{"compound": "the reaction H2O* → OH* + H* on Ru(0001) precovered with 1.3 cod per nm²", "system": "1.59 nm² cell, cod: 1,5-cyclooctadiene", "method": "harmonic transition-state theory on optB88-vdW//rev-vdW-DF2", "remark": "the same calculation in rev-vdW-DF2 missed its lab check on clean surfaces' barriers; any barrier to entering the layer is left out", "log10 of the reactive sticking probability at 300 °C, assuming no blocking by the layer": -3.5}
{"compound": "the reaction Rh(EtCp)(cod)* → Rh(EtCp)* + cod* on Rh(211)", "system": "cod: 1,5-cyclooctadiene", "method": "harmonic transition-state theory on optB88-vdW//rev-vdW-DF2", "remark": "the same calculation in rev-vdW-DF2 missed its lab check on barriers; the barrier may be far too high, as the path may not begin at the reactant's lowest pose; DFT didn't follow the whole path", "log10 of the reactive sticking coefficient at 300 °C": 0.0}
{"compound": "bond-breaking step MoOF₄* → MoF₄* + O* on fluorine-precovered molybdenum (110), 10.7 F nm⁻²", "system": "slab cell with a surface area of 1.12 nm²", "method": "harmonic transition-state theory on optB88-vdW//rev-vdW-DF2", "remark": "the same calculation in rev-vdW-DF2 missed its lab check on clean surfaces' barriers; the layer has a lower arrangement that the search missed; the layer rearranges into a higher form than its reference, and a lower one may exist; the barrier may be far too high, as the top wasn't joined to the reactant; no saddle, as the path falls straight to the products; may be too fast, as any rise to the separated fragments isn't counted", "log10 of the reactive sticking probability at 300 °C, assuming no blocking by the layer": 0.0}